## Co, (0001) film, about 14 Å thick, with Rh for the outermost Co
DFT (PBE) results
density of electronic states g(E) within roughly 0.2 eV on either side of the Fermi level: 1.109 states/eV per atom
electron spin polarization in an energy window around EF: -36.21 %
highest spin moment of any atom: 1.814 Bohr magnetons

## cubic CdF₂, (111) surface, 15.9 Å thin film
PET-MAD-S 1.6 (machine-learned potential) results
E_surf: 0.50 J m-2

## CoNi₂Si₆ (space group No. 164), (101̄0) surface, 6.6 Å thin film
DFT (PBE) results
density of electronic states g(E) within roughly 0.2 eV on either side of the Fermi level: 0.530 states/eV per atom

## InGaAl₂O₆ (space group No. 146), neutral Al-site vacancy (site 1 of 2), supercell size: 40 atoms, reference: pure elements
MACE-MPA-0+D3(BJ) (machine-learned potential) results
defect formation energy: 11.54 eV